Task: estimate the r²SCAN result for Mn3GaN [Pm-3m].
Answer: net magnetization μ₀M with unconstrained spin directions 0.00 T and E_FM − E_min (minimum over collinear and non-collinear orders) 181 meV per magnetic atom